DFT results

| Formula | Symmetry | Method | Result |
|---|---|---|---|
| MgAgAl3 | No. 2 | r²SCAN | Mg-site Vzz -0.29 ×10²¹ V/m²; electric field gradient asymmetry η at the magnesium nucleus 0.54; Mg quadrupolar coupling constant CQ (absolute value) 1.41 MHz; highest Mg NQR frequency 0.403 MHz |
| SnS | No. 156 | r2SCAN+rVV10 | Sn-site Vzz -14.2 ×10²¹ V/m²; electric field gradient asymmetry η at the tin nucleus 0.00; S-site Vzz -2.38 ×10²¹ V/m²; electric field gradient asymmetry η at the sulfur nucleus 0.00; S quadrupolar coupling constant CQ (absolute value) 4.00 MHz; highest S NQR frequency 2.00 MHz |
| ZnNiF5 | No. 15 | r2SCAN+U | Zn-site Vzz 4.34 ×10²¹ V/m²; electric field gradient asymmetry η at the zinc nucleus 0.03; Zn quadrupolar coupling constant CQ (absolute value) 12.8 MHz; highest Zn NQR frequency 3.84 MHz; Ni-site Vzz -9.52 ×10²¹ V/m²; electric field gradient asymmetry η at the nickel nucleus 0.15 |
| Sc2Zn4Al3 | Cmce | r²SCAN | Sc-site Vzz 2.37 ×10²¹ V/m²; electric field gradient asymmetry η at the scandium nucleus 0.00; Sc quadrupolar coupling constant CQ (absolute value) 12.6 MHz; highest Sc NQR frequency 2.70 MHz |
| Mg2InTaN4 | No. 121 | r²SCAN | N-site Vzz 3.28 ×10²¹ V/m²; electric field gradient asymmetry η at the nitrogen nucleus 0.23; N quadrupolar coupling constant CQ (absolute value) 1.62 MHz; highest N NQR frequency 1.31 MHz |
| SrTi4(AsO4)6 | No. 148 | r²SCAN | Sr-site Vzz -14.1 ×10²¹ V/m²; electric field gradient asymmetry η at the strontium nucleus 0.00; Sr quadrupolar coupling constant CQ (absolute value) 104 MHz; highest Sr NQR frequency 17.3 MHz; As-site Vzz 1.92 ×10²¹ V/m²; electric field gradient asymmetry η at the arsenic nucleus 0.68 |
| C5H2N2O6U | C2/c | r2SCAN+rVV10 | U-site Vzz 106 ×10²¹ V/m²; electric field gradient asymmetry η at the uranium nucleus 0.18 |
| La6Bi5Te | No. 12 | r2SCAN+rVV10 | Te-site Vzz 0.12 ×10²¹ V/m²; electric field gradient asymmetry η at the tellurium nucleus 0.07 |
| TlTiVO6 | P42nm | r²SCAN | Tl-site Vzz -16.9 ×10²¹ V/m²; electric field gradient asymmetry η at the thallium nucleus 0.78; Ti-site Vzz 0.91 ×10²¹ V/m²; electric field gradient asymmetry η at the titanium nucleus 0.32; Ti quadrupolar coupling constant CQ (absolute value) 5.44 MHz; highest Ti NQR frequency 1.15 MHz |
| Rh5BeGa4 | No. 123 | r²SCAN | Be-site Vzz 0.06 ×10²¹ V/m²; electric field gradient asymmetry η at the beryllium nucleus 0.00; Be quadrupolar coupling constant CQ (absolute value) 0.076 MHz; highest Be NQR frequency 0.038 MHz |
| BaMg4 | I4/mmm | r²SCAN | Ba-site Vzz -1.35 ×10²¹ V/m²; electric field gradient asymmetry η at the barium nucleus 0.00; Ba quadrupolar coupling constant CQ (absolute value) 7.72 MHz; highest Ba NQR frequency 3.86 MHz; Mg-site Vzz 0.58 ×10²¹ V/m²; electric field gradient asymmetry η at the magnesium nucleus 0.55 |
| NH4Y(SO4)2·H2O | No. 14 | r²SCAN | N-site Vzz -0.94 ×10²¹ V/m²; electric field gradient asymmetry η at the nitrogen nucleus 0.60; N quadrupolar coupling constant CQ (absolute value) 0.467 MHz; highest N NQR frequency 0.419 MHz; Y-site Vzz -2.48 ×10²¹ V/m²; electric field gradient asymmetry η at the yttrium nucleus 0.68 |
| SrRh2(P2O7)2 | No. 2 | r²SCAN | Sr-site Vzz -10.9 ×10²¹ V/m²; electric field gradient asymmetry η at the strontium nucleus 0.91; Sr quadrupolar coupling constant CQ (absolute value) 80.2 MHz; highest Sr NQR frequency 12.4 MHz |
| BaAg8Se6 | No. 148 | r2SCAN+rVV10 | Ba-site Vzz -4.46 ×10²¹ V/m²; electric field gradient asymmetry η at the barium nucleus 0.00; Ba quadrupolar coupling constant CQ (absolute value) 25.4 MHz; highest Ba NQR frequency 12.7 MHz; Se-site Vzz -12.9 ×10²¹ V/m²; electric field gradient asymmetry η at the selenium nucleus 0.34 |
| Y5CTe4 | No. 79 | r2SCAN+rVV10 | C-site Vzz 1.97 ×10²¹ V/m²; electric field gradient asymmetry η at the carbon nucleus 0.00; Te-site Vzz 4.71 ×10²¹ V/m²; electric field gradient asymmetry η at the tellurium nucleus 0.35 |
| TlGeRuO6 | No. 149 | r²SCAN | Tl-site Vzz -3.90 ×10²¹ V/m²; electric field gradient asymmetry η at the thallium nucleus 0.24; Ge-site Vzz 1.62 ×10²¹ V/m²; electric field gradient asymmetry η at the germanium nucleus 0.03; Ge quadrupolar coupling constant CQ (absolute value) 7.67 MHz; highest Ge NQR frequency 1.28 MHz |
| YSc2Pd9 | P4/mmm | r²SCAN | Y-site Vzz -0.02 ×10²¹ V/m²; Sc-site Vzz -0.07 ×10²¹ V/m²; electric field gradient asymmetry η at the scandium nucleus 0.00; Sc quadrupolar coupling constant CQ (absolute value) 0.393 MHz; highest Sc NQR frequency 0.084 MHz |
| Mo4Co3 | No. 191 | r²SCAN | Co-site Vzz -4.15 ×10²¹ V/m²; electric field gradient asymmetry η at the cobalt nucleus 0.78; Co quadrupolar coupling constant CQ (absolute value) 42.2 MHz; highest Co NQR frequency 8.45 MHz |
| MgGeF4 | C2 | r2SCAN+rVV10 | Ge-site Vzz -18.6 ×10²¹ V/m²; electric field gradient asymmetry η at the germanium nucleus 0.39; Ge quadrupolar coupling constant CQ (absolute value) 88.2 MHz; highest Ge NQR frequency 14.5 MHz |
| C10H12N2O4S | P-1 | r2SCAN+rVV10 | S-site Vzz -20.9 ×10²¹ V/m²; electric field gradient asymmetry η at the sulfur nucleus 0.97; S quadrupolar coupling constant CQ (absolute value) 35.1 MHz; highest S NQR frequency 20.1 MHz |
| MgIn12Bi6 | No. 166 | r2SCAN+rVV10 | Mg-site Vzz 1.47 ×10²¹ V/m²; electric field gradient asymmetry η at the magnesium nucleus 0.00; Mg quadrupolar coupling constant CQ (absolute value) 7.08 MHz; highest Mg NQR frequency 2.12 MHz; Bi-site Vzz -37.0 ×10²¹ V/m²; electric field gradient asymmetry η at the bismuth nucleus 0.32 |
| CsRbSnTe2Se | No. 12 | r2SCAN+rVV10 | Cs-site Vzz 6.05 ×10²¹ V/m²; electric field gradient asymmetry η at the cesium nucleus 0.10; Cs quadrupolar coupling constant CQ (absolute value) 0.501 MHz; highest Cs NQR frequency 0.107 MHz; Rb-site Vzz -2.04 ×10²¹ V/m²; electric field gradient asymmetry η at the rubidium nucleus 0.06 |
| Hf2SbSe2 | R-3m | r2SCAN+rVV10 | Hf-site Vzz 0.93 ×10²¹ V/m²; electric field gradient asymmetry η at the hafnium nucleus 0.00; Hf quadrupolar coupling constant CQ (absolute value) 75.5 MHz; highest Hf NQR frequency 16.2 MHz; Sb-site Vzz -3.88 ×10²¹ V/m²; electric field gradient asymmetry η at the antimony nucleus 0.00 |
| Ti6CP2 | No. 12 | r²SCAN | C-site Vzz -0.49 ×10²¹ V/m²; electric field gradient asymmetry η at the carbon nucleus 0.04; P-site Vzz 1.93 ×10²¹ V/m²; electric field gradient asymmetry η at the phosphorus nucleus 0.50 |